First-principles data

Crystal; Space group; System; Functional; Result
ordered Zn0.5Hg0.5S; No. 156; -; HSE06@PBE; calculated smallest valence-to-conduction band gap at the same k-point 1.304 eV
ordered KCl0.75Br0.25; No. 47; under biaxial strain of +1.2% in the (010) plane; DFT-LDA; "reciprocal of the direction-averaged inverse hole effective mass 0.931 m₀; strain energy 0.997 meV/atom; mean in-plane normal stress in the tension-positive convention 0.575 GPa"
Zn2GeP2I2; No. 5; -; DFT (PBEsol); calculated electronic band gap 0.8 eV
ordered In0.5Ga0.5P; No. 156; +4.5% biaxial (0001) strain at constant perpendicular cell length; vdW-DF; "strain energy 38.96 meV/atom; mean in-plane normal stress in the tension-positive convention 4.906 GPa"